{"compound": "amorphous gallium zinc oxide with an atomic Ga:Zn ratio of 1:1", "system": "O atom (bonded to 1 Ga and 2 Zn; 1.57 Å from the defect) at interstitial H (charge +1; as a hydroxyl; nearest metals Zn at 2.5 Å, Ga at 2.5 Å, Ga at 2.5 Å, Ga at 2.6 Å and Zn at 2.8 Å)", "method": "r2SCAN", "remark": "not checked against measurements; a learned potential made the glass; includes a lasting rearrangement of the glass; without the cell's charged background, about 0.2 eV higher per unit of positive charge; with the core hole its sign may differ", "initial-state oxygen 1s core-electron binding energy minus its mean value in the film without defects [eV]": 0.19, "initial-state oxygen 1s core-electron binding energy minus that of the same atom without the defect [eV]": 0.28}
{"compound": "amorphous gallium zinc oxide with an atomic Ga:Zn ratio of 1:2", "system": "O atom (bonded to 1 Ga and 3 Zn at 1.84 to 2.09 Å) (the higher in coupling of 2 such), pristine structure from quench run 5", "method": "LAK on r²SCAN geometries", "remark": "such values missed their lab check; a learned potential made the glass", "¹⁷O quadrupole coupling constant (C_Q) [MHz]": -2.58}
{"compound": "ordered Mg0.75Cd0.25Te", "space_group": "P-43m, no. 215", "system": "Bi substitutional on Cd, ordered phase of the alloy", "method": "r²SCAN+rVV10", "shortest Bi–Te separation, defect charge -1 [Å]": 3.02, "off-center displacement of Bi (charge state -1) [Å]": 1.12}
{"compound": "Si substituting for Al at the coincidence interface of RuAl(110) with Ti(0001)", "system": "one solute atom per 1.26 nm², matched at 10:18 surface cells, rotated by 5.3°, Ti strained by -2.2% and -4.2%", "method": "RPBE", "remark": "the same calculation in r2SCAN missed its lab check; an idealized interface, with no sites tried inside the Ti; a lower structure may exist; a lower, rearranged form isn't counted; the conductor would break within itself first", "Rice-Wang change in work of separation per solute atom, solute on the RuAl fracture surface (negative if embrittling) [eV]": -0.09}
{"compound": "layered hexagonal (held flat) ZnO with Li on 4.17% of the cation sites and Y on 4.17% of the cation sites", "system": "stress-free, one quasi-random Zn44Li2Y2O48 cell", "method": "r²SCAN+rVV10", "effective coordination of O atoms": 4.4, "d_mean(O), bond length [Å]": 2.029}
{"compound": "amorphous In2O3 (a-In2O3)", "system": "O atom (bonded to 5 In at 2.13 to 2.54 Å), pristine structure from quench run 5", "method": "r²SCAN with semicore states", "remark": "such values missed their lab check; a learned potential made the glass; the sign means little, as η is near 1", "¹⁷O quadrupole coupling constant (C_Q) [MHz]": 3.22}
{"compound": "gas-phase ligand exchange Cu(dmap)2 + SiH2Cl2 → CuH(dmap) + SiHCl2OCH(CH2N(CH3)2)(CH3)", "system": "dmap: 1-dimethylamino-2-propoxide", "method": "PW6B95-D3(BJ)//ωB97X-D3(BJ)", "remark": "not checked against measurements", "doublet-path TS enthalpy at 298 K, elementary step 1 of 2, from separated reactants [kJ mol⁻¹]": -50.7}
{"compound": "ordered Hf0.5Zr0.5O2", "space_group": "Pc, no. 7", "system": "Ga–C complex (Ga_Hf–C_O), polar orthorhombic phase, Hf and Zr in alternate (001) planes, charge +3, at a 3-fold site of O, C1 symmetry, local vibrational mode: the 3rd highest of 4", "method": "r2SCAN", "remark": "the structure may be metastable in r2SCAN", "fraction of the mode's kinetic energy localized on the defect's C atom": 0.62, "mode kinetic energy fraction on O at 1.43 Å from the defect's C": 0.15, "mode kinetic energy fraction on O at 1.44 Å from the defect's C": 0.08, "mode kinetic energy fraction on O at 1.40 Å from the defect's C": 0.07}